Computed values

r²SCAN+rVV10 gives C2H8Ag2ClN5O3S2 (P-1) a m* of holes at 18° from the normal to (100) of 2.0 m_0 and an effective hole mass along a direction 17 degrees from the crystallographic b axis of 2.7 m_0.
r2SCAN meta-GGA gives CoPdPt (Cmcm) a Co 3d PDOS at E_F (states/eV/Co atom) of 0.87, a Pd 4d PDOS at E_F (states/eV/Pd atom) of 0.50 and a Pt 5d PDOS at E_F (states/eV/Pt atom) of 0.39.
r2SCAN meta-GGA predicts that Ti3NbC2 (R-3m, No. 166) has a ρ × λ (worst axis) of 12.6 ×10⁻¹⁶ Ω m².
r2SCAN meta-GGA predicts that Mg3RhZn8 (R3m) has a cell volume per atom of 15.0 A^3/atom.
r2SCAN meta-GGA gives Ti2Ni9Cu (P4/mmm, No. 123) a mean Bader basin volume V_Bader of Ti of 8.8 Å3, a mean Bader basin volume V_Bader of Ni of 11.8 Å3 and a mean Bader basin volume V_Bader of Cu of 10.7 Å3.
r²SCAN+U gives Ba4YNp3O12 (C2/m, No. 12) a principal component of the electric field gradient at the yttrium site of 6.48 ×10²¹ V/m² and a η of the EFG at Y of 0.05.
r²SCAN+U+rVV10 gives FeF4 (P21/c, No. 14) a calculated direct band gap of 1.86 eV.
r2SCAN meta-GGA gives Ta2Mn3Ir (R-3m, No. 166) an average partial charge on tantalum by Bader partitioning of 0.91 e, an average partial charge on manganese by Bader partitioning of 0.06 e and an average partial charge on iridium by Bader partitioning of -2.00 e.
r2SCAN meta-GGA predicts that Y2Pd2B2CN (P4mm, No. 99) has an intraband plasma frequency of 4.67 eV, a root mean square (RMS) electron velocity on the Fermi surface of 6.08 ×10⁵ m/s, a resistivity–mean free path product (ρλ) of 14.3 ×10⁻¹⁶ Ω m², a lowest Drude plasma frequency of 4.41 eV, a maximum plasma frequency of 5.13 eV and a ρλ product along the best axis of 12.3 ×10⁻¹⁶ Ω m².
r2SCAN meta-GGA predicts that La2AgIn3 (Cm, No. 8) has a ΔE_f of -0.61 eV per atom.
r2SCAN meta-GGA gives Y2NiZn2 (C2/m, No. 12) an elastic stiffness C11 of 91.1 GPa, an elastic stiffness C12 of 64.7 GPa, an elastic stiffness C13 of 55.7 GPa, an elastic stiffness C22 of 96.1 GPa, an elastic stiffness C23 of 64.9 GPa and an elastic stiffness C33 of 117 GPa.
r²SCAN+U+rVV10 shifted to the HSE06 gap predicts that TlCa2MnCl8 (P2/m, No. 10) has a zero-frequency electronic refractive index of 2.11, an ε_inf of 4.46, a n at 589 nm of 1.91, a birefringence Δn at long wavelengths of 0.611, a birefringence at a wavelength of 589 nm of 0.505 and a photon energy hν at the 1 per micron onset of direct absorption of 1.00 eV.
r2SCAN meta-GGA gives TaVCo (Imma, No. 74) a largest spin magnetic moment in an atom-centered sphere of 0.74 μ_B, an avg. spin splitting (VBM − 1 eV to VBM) of 0.065 eV, an average spin splitting in the lowest 1 eV of unoccupied states of 0.086 eV and a total energy of the lowest non-AM ordering minus that of the lowest AM ordering of 1.2 meV per magnetic atom.
r2SCAN meta-GGA predicts that Y3RuCu (Pmmn, No. 59) has a principal component of the electric field gradient at the ruthenium site of 6.18 ×10²¹ V/m², a η of the EFG at Ru of 0.15, an absolute value of eQV_zz/h at the ruthenium nucleus of 68.7 MHz, a max. NQR freq. (Ru) of 20.5 MHz, a principal component of the electric field gradient at the copper site of 3.94 ×10²¹ V/m² and a η of the EFG at Cu of 0.10.
r²SCAN+rVV10 gives AgSbBr4 (C2/c, No. 15) a principal component of the electric field gradient at the silver site of 4.15 ×10²¹ V/m², a η of the EFG at Ag of 0.28, a principal component of the electric field gradient at the antimony site of -8.16 ×10²¹ V/m², a η of the EFG at Sb of 0.82, an absolute value of eQV_zz/h at the antimony nucleus of 107 MHz and a max. NQR freq. (Sb) of 29.2 MHz.
HSE06 hybrid DFT predicts that NpVF6 (Fm-3m, No. 225) has a calculated direct band gap of 1.06 eV.
r2SCAN meta-GGA predicts that La2Cu2In (P4/mbm, No. 127) has a hyperbolic window width of 0.00 eV and an interband ε_2 averaged over 800–2500 nm of 39.
r2SCAN meta-GGA gives YSc2Mg (P4mm, No. 99) a principal component of the electric field gradient at the yttrium site of -2.49 ×10²¹ V/m², a η of the EFG at Y of 0.00, a principal component of the electric field gradient at the magnesium site of -0.58 ×10²¹ V/m², a η of the EFG at Mg of 0.00, an absolute value of eQV_zz/h at the magnesium nucleus of 2.80 MHz and a max. NQR freq. (Mg) of 0.840 MHz.
r²SCAN+U predicts that Sr2YFe3O8 (P4/mmm, No. 123) has a net spin moment of 0.00 Bohr magnetons per atom.
r2SCAN meta-GGA gives VAsP (C2/m, No. 12) an interband contribution to ε_2 at 0.5 eV of 22, an interband contribution to ε_2 at 0.75 eV of 18, an interband contribution to ε_2 at 1 eV of 17, an interband contribution to ε_2 at 1.25 eV of 16, an interband contribution to ε_2 at 1.5 eV of 17 and an interband contribution to ε_2 at 2 eV of 17.
r2SCAN meta-GGA predicts that HfCr2Al4 (I4/mmm, No. 139) has a cell volume per atom of 15.7 A^3/atom.
r²SCAN+U predicts that BaLa2Cr2TiO9 (Cmmm) has a net spin moment of 0.00 Bohr magnetons per atom.
r²SCAN+U predicts that AlCrO4 (Cmmm, No. 65) has an intraband plasma frequency of 1.14 eV, a root mean square (RMS) electron velocity on the Fermi surface of 1.52 ×10⁵ m/s, a resistivity–mean free path product (ρλ) of 65.4 ×10⁻¹⁶ Ω m², a lowest Drude plasma frequency of 0.98 eV, a maximum plasma frequency of 1.33 eV and a ρλ product along the best axis of 45.2 ×10⁻¹⁶ Ω m².
r2SCAN meta-GGA predicts that Nb5As3 (Pnma, No. 62) has a volume-normalized absorption cross section of a small nanosphere in water (400–700 nm) of 14 μm²/μm³ and a volume-normalized absorption cross section of a small nanosphere in water (700–1350 nm) of 4.6 μm²/μm³.